Computed values

[r2SCAN] tetragonal AgInSn2Se2S4 (I41/amd, no. 141), (001) surface plane: ionisation energy = 5.83 eV
[r2SCAN] orthorhombic Sr2ZrGeO6 (Pnma, no. 62): ρ = 4.79 g/cm³, ΔE vs. competing phases = 87 meV/atom, cohesive energy of the solid = 5.99 eV per atom
[HSE06] orthorhombic BiInSn2O8 (Immm, no. 71): theoretical direct band gap = 1.30 eV
[r2SCAN] ε-NiIn (P6/mmm), (10-10) surface, no spin: surface formation energy = 1.33 J m-2
[r2SCAN] cubic Dy6Ni16Ge7 (Fm-3m, no. 225): atomic volume = 14.3 Å³ per atom
[r2SCAN] rhombohedral BiCu7Sc6O14 (R-3, no. 148): heat of formation = -2.33 eV per atom
[LDA] rhombohedral Ag8ReSb7Te16 (R-3m, no. 166): ρ = 7.98 g/cm³, ΔE vs. competing phases = 83 meV/atom, DOS(EF) = 0.46 per eV per atom
[the study of adsorption in HSE06+D4 (starting from r2SCAN's structures)] monoclinic TiO2 (C2/m, no. 12), (110) surface plane: adsorption energy ΔE_H calculated with HSE06+D4 = -0.02 eV
[the RPA on parting layers (on PBEsol's orbitals, with r2SCAN+rVV10's spacing and relaxation)] monoclinic WRe3ON7H4 (Pm, no. 6): RPA exfoliation energy = 110.1 meV/Å^2
[r2SCAN] orthorhombic MnAs2 (Pnnm, no. 58), (210) surface plane: surface formation energy = 1.19 J m-2
[r2SCAN] hexagonal Lu2OsAl3 (P63/mmc, no. 194), (11-20) surface plane: surface formation energy = 1.65 J m-2
[r2SCAN+U] monoclinic Na3Dy4Cu24PtO32 (Cm, no. 8) (remark: 4f levels left out): theoretical band gap = 0.55 eV